Simulation summary

Formula & Space group & Case & Theory & Remark & Total magnetic moment per atom [Bohr magnetons per atom] & experimental value \\
\hline
RhNi₄ & I4/mmm & - & rVV10 & - & 0.69 & - \\
YMnSb₂ & P4/nmm & - & r2SCAN & - & 0.00 & - \\
magnetite (Fe₃O₄) & - & -1% uniaxial strain parallel to [110] & MS-PBEl & - & 0.57 & unstrained Fe3O4 (magnetite, Fd-3m): saturation moment per atom 0.586 μB (0 K) \\
Ag2MnGeS4 & I-4 & spins 120° spiral & rVV10 & - & 0.00 & - \\
LiMgCoPb & F4̄3m & - & LDA & doubtful & 0.00 & - \\
Rb₂CuCrI₆ & P3̄m1 & - & r2SCAN & - & 0.30 & - \\
C₁₄H₁₂CoN₂O₁₀ & P1̄ & - & LC-ωPBE & - & 0.08 & - \\
Ba₆Ni₅O₁₅ & R32 & under biaxial strain of +2% in the (101̄0) plane & PBEsol & - & 0.08 & - \\
NiRhPdGa & F4̄3m & - & TM & - & 0.24 & - \\
Fe₃CuPtNi₇ & Pmmm & - & BEEF-vdW & - & 1.14 & - \\
YTi₂Co₃ & P4/mmm & at the lattice parameters of YHf₂Co₃ & MS2 & doubtful & 0.39 & - \\
CrNi3 & Pmmm & - & PBEsol & - & 0.06 & - \\
Sr₂YRuO₆ & P4/mmm & - & MVS & doubtful & 0.30 & - \\
Mo₄CrMn₃ & P4/mmm & under biaxial strain of +1% in the (001) plane & PBEsol & - & 0.00 & - \\
Mg4CrSTe4 & I-4 & - & mBEEF & - & 0.40 & - \\
Sc₂TiInO₆ & R3 & under 4 GPa & PBEsol & - & 0.10 & - \\